Q: What does r2SCAN+rVV10 give for the Pt₃Sn(111)–SrO(001) interface?
A: The equilibrium interfacial distance d_0 is 2.59 Å.

Q: What does r2SCAN+rVV10 give for the Ta(110)–ε-TaN-structured TaN(101̄1) interface?
A: The equilibrium interfacial distance d_0 is 1.43 Å.

Q: What does r2SCAN+rVV10 give for the Rh(001)–α-cristobalite-structured SiO₂(001) interface?
A: The equilibrium interfacial distance d_0 is 1.52 Å.

Task: estimate the r2SCAN+rVV10 result for the Al(111)–β-silicon nitride-structured Si₃N₄(0001) interface.
Answer: equilibrium interfacial distance d_0 1.76 Å

Task: estimate the r2SCAN+rVV10 result for the Pd(001)–rutile-structured SiO₂(100) interface.
Answer: equilibrium interfacial distance d_0 2.45 Å

Task: estimate the r2SCAN+rVV10 result for Ni(111) on LaGaO3(120) (orthorhombic perovskite structure) (remark: the interface didn't stay intact).
Answer: equilibrium interfacial distance d_0 1.33 Å

Q: What does r2SCAN+rVV10 give for the Nb(110)–YAlO₃(010) interface?
A: The equilibrium interfacial distance d_0 is 1.59 Å.

Task: estimate the r2SCAN+rVV10 result for the Ni(111)–BaSO₄(100) interface.
Answer: equilibrium interfacial distance d_0 1.97 Å

Q: What does r2SCAN+rVV10 give for the La(111)–LaOBr(001) interface?
A: The equilibrium interfacial distance d_0 is 2.63 Å.

Task: estimate the r2SCAN+rVV10 result for AgMg(110) on CaF2(111) (fluorite structure).
Answer: equilibrium interfacial distance d_0 2.09 Å

Task: estimate the r2SCAN+rVV10 result for Pd(001) on LiTaO3(11−20) (lithium niobate structure).
Answer: equilibrium interfacial distance d_0 1.78 Å

Task: estimate the r2SCAN+rVV10 result for the Re(0001)–anatase-structured TiO₂(101) interface.
Answer: equilibrium interfacial distance d_0 1.86 Å

Task: estimate the r2SCAN+rVV10 result for the Y(0001)–TaN-terminated Ta₂N(101̄1) interface.
Answer: equilibrium interfacial distance d_0 1.80 Å

Task: estimate the r2SCAN+rVV10 result for Ir(111) on GaN(11−20) (wurtzite structure).
Answer: equilibrium interfacial distance d_0 2.14 Å

Task: estimate the r2SCAN+rVV10 result for the Ag(001)–SrF₂(111) interface.
Answer: equilibrium interfacial distance d_0 2.61 Å

Q: What does r2SCAN+rVV10 give for the W(110)–GaPO₄(011̄2) interface?
A: The equilibrium interfacial distance d_0 is 1.31 Å.

Q: What does r2SCAN+rVV10 give for the Re(0001)–GaN(101̄0) interface?
A: The equilibrium interfacial distance d_0 is 1.76 Å.

Q: What does r2SCAN+rVV10 give for Pt(111) on LaAlO3(11−20) (rhombohedral perovskite structure)?
A: The equilibrium interfacial distance d_0 is 1.98 Å.

Task: estimate the r2SCAN+rVV10 result for the Pd(001)–LiF(110) interface.
Answer: equilibrium interfacial distance d_0 2.40 Å

Task: estimate the r2SCAN+rVV10 result for the Au(111)–YVO₄(100) interface.
Answer: equilibrium interfacial distance d_0 2.25 Å

Task: estimate the r2SCAN+rVV10 result for the Pt(001)–MgGa₂O₄(001) interface.
Answer: equilibrium interfacial distance d_0 2.19 Å

Task: estimate the r2SCAN+rVV10 result for the Sc(0001)–TaN-terminated ε-TaN-structured TaN(0001) interface.
Answer: equilibrium interfacial distance d_0 1.66 Å

Task: estimate the r2SCAN+rVV10 result for the Ru(0001)–CaMoO₄(001) interface.
Answer: equilibrium interfacial distance d_0 1.89 Å

Task: estimate the r2SCAN+rVV10 result for the Sc(0001)–YF₃(001) interface.
Answer: equilibrium interfacial distance d_0 1.67 Å